DFT results

* H_i in amorphous InGaZnO4 generated with a cooling rate of 270 K/ps, sample #7 (168 atoms), Fermi level at the CBM, relative to ½H2: DD-PBE0 (remark: a learned potential made the glass; the activation energy is too high, to judge by measurements) lowest formation energy plus long-range migration barrier (charge +1) 0.74 eV
* H_i in a-In-Zn-O (In:Zn = 1:2), sample #3 (156 atoms), Fermi level at the CBM, relative to ½H2: HISS (remark: a learned potential made the glass; the activation energy is too high, to judge by measurements; the highest saddle's energy is only estimated) lowest formation energy plus long-range migration barrier (charge +1) 0.39 eV
* interstitial hydrogen in amorphous indium gallium zinc oxide (In:Ga:Zn = 3:1:1), sample #5 (168 atoms), Fermi level at the CBM, relative to ½H2: HSE06 hybrid DFT (remark: a learned potential made the glass; the activation energy is too high, to judge by measurements) lowest formation energy plus long-range migration barrier (charge +1) 0.16 eV
* H_i in a-In-Ga-O (In:Ga = 3:1), sample #7 (180 atoms), Fermi level at the CBM, relative to ½H2: DD-PBE0 (remark: a learned potential made the glass; the activation energy is too high, to judge by measurements) lowest formation energy plus long-range migration barrier (charge +1) 0.31 eV
* H_i in a-In-Zn-O (In:Zn = 1:1), sample #5 (162 atoms), Fermi level at the CBM, relative to ½H2: r2SCAN meta-GGA (remark: a learned potential made the glass; the activation energy is too high, to judge by measurements) lowest formation energy plus long-range migration barrier (charge +1) -0.25 eV
* H_i in a-In-Ga-O (In:Ga = 1:1), sample #8 (180 atoms), Fermi level at the CBM, relative to ½H2: DD-PBE0 (remark: a learned potential made the glass; the activation energy is too high, to judge by measurements) lowest formation energy plus long-range migration barrier (charge +1) 0.91 eV
* interstitial H in amorphous In-Ga-Zn oxide (In:Ga:Zn = 2:1:2), 161-atom sample no. 6, Fermi level at the conduction band minimum, against ½H2: DD-PBE0 (remark: a learned potential made the glass; the activation energy is too high, to judge by measurements) lowest formation energy plus long-range migration barrier (charge +1) 0.62 eV
* H_i in a-Ga-Zn-O (Ga:Zn = 5:1), sample #8 (174 atoms), Fermi level at the CBM, relative to ½H2: r2SCAN meta-GGA (remark: a learned potential made the glass; the activation energy is too high, to judge by measurements) lowest formation energy plus long-range migration barrier (charge +1) 0.93 eV